Simulation summary

Crystal; Space group; Method; Remark; Formation energy [eV/atom]; experiment
Mg₃ZnSn₂O₈; R-3m; DFT-r2SCAN; -; -2.26; -
Zn2Sn2AsBiSb2; C2; DFT-HSE06; -; -0.11; -
Hf₂Si₂TeSe; P4mm; r²SCAN-L; -; -0.86; -
CdTiSeO₆; P312; RPA@r²SCAN; -; -1.66; -
SiP; R-3m; r²SCAN+D3(BJ); -; -0.17; SiP (Cmc21): formation enthalpy -61.9 kJ/mol (298 K)
RbAlIn₂I₆; R3; DFT-HSE06; -; -0.86; -
ZrAuIn; F-43m; optB88-vdW; doubtful: it includes the strain energy of another functional's geometry; -0.49; -
MgMnP; P4/nmm; SOGGA; -; -0.56; -